DFT results

crystal; symmetry; system; functional; result
A15 V3Ir; Pm-3n, cubic; [001] axis strained uniaxially by -3%; DFT (PBEsol); "electronic density of states near the Fermi level (within about 0.2 eV) 0.679 states/eV per atom; E(ε) − E(0) 16.50 meV/atom; σ (uniaxial, tension positive) -13.28 GPa"
CaRh2O6; P-31m, trigonal; -; DFT (PBEsol); "electronic density of states near the Fermi level (within about 0.2 eV) 0.817 states/eV per atom; spin polarisation in the vicinity of the Fermi level 38.83 %; modulus of rigidity (Hill average) 42.33 GPa; polycrystalline Young's modulus (Hill) 111.4 GPa; elastic stiffness c11 223.4 GPa; elastic stiffness c12 128.3 GPa"
MgB; R-3m, rhombohedral; -; HSE06 hybrid DFT; "electronic density of states near the Fermi level (within about 0.2 eV) 0.165 states/eV per atom; average electron speed at the Fermi level 8.203 10⁵ m/s"
ZnTaN2; I41/amd; on the lattice of MgTaN2; r2SCAN meta-GGA; electronic density of states near the Fermi level (within about 0.2 eV) 0.215 states/eV per atom
Zr2CN; I41/amd, tetragonal; constrained to the Ti2CN lattice; r2SCAN meta-GGA; electronic density of states near the Fermi level (within about 0.2 eV) 0.187 states/eV per atom
CaPtMnSi2; I-4m2, tetragonal; -; DFT (PBEsol); "electronic density of states near the Fermi level (within about 0.2 eV) 0.730 states/eV per atom; spin polarisation in the vicinity of the Fermi level -50.75 %; modulus of rigidity (Hill average) 67.35 GPa; polycrystalline Young's modulus (Hill) 172.0 GPa; elastic stiffness c11 221.6 GPa; elastic stiffness c12 81.28 GPa"
Ti2W; C2/m, monoclinic; -; r²SCAN+SOC; electronic density of states near the Fermi level (within about 0.2 eV) 1.383 states/eV per atom
Co2PbGe2; P-3m1, trigonal; -; DFT-LDA; "electronic density of states near the Fermi level (within about 0.2 eV) 0.648 states/eV per atom; modulus of rigidity (Hill average) 26.17 GPa; polycrystalline Young's modulus (Hill) 73.59 GPa; elastic stiffness c11 150.4 GPa; elastic stiffness c12 115.7 GPa; elastic stiffness c13 85.14 GPa"
SrCaPt2Ga; Imm2; -1.5% biaxial strain in the (010) plane, other dimensions held; TM; electronic density of states near the Fermi level (within about 0.2 eV) 0.400 states/eV per atom
CuGeSbTe; R3m, rhombohedral; -; r2SCAN meta-GGA; "electronic density of states near the Fermi level (within about 0.2 eV) 0.178 states/eV per atom; average electron speed at the Fermi level 5.013 10⁵ m/s"
Ca2Zn2Al; Immm; -; MS2; electronic density of states near the Fermi level (within about 0.2 eV) 0.440 states/eV per atom
CaMgAu2Si; I-4m2, tetragonal; constrained to the CaMgAu2Al lattice; r2SCAN meta-GGA; "electronic density of states near the Fermi level (within about 0.2 eV) 0.503 states/eV per atom; free-carrier plasma energy averaged over all directions 5.306 eV; ωp (basal plane) 5.249 eV; Drude plasma frequency for light polarized along c 5.419 eV; product of resistivity and electron mean free path, averaged over directions 12.21 10⁻¹⁶ Ω m²; resistivity–mean free path product in the basal plane 11.89 10⁻¹⁶ Ω m²"